At the PBE+D3(BJ) level, Nb4Se5Te3 (space group P3m1) (remark: doubtful) shows a density of states within about 0.4 eV of the Fermi energy of 0.788 states/eV per atom. At the DFT-PBEsol level, InGaP2 (space group P3m1) shows a theoretical energy band gap of 0.4 eV. Experiment gives InGaP2 (phase not stated) a band gap of 1.83 eV (p-type).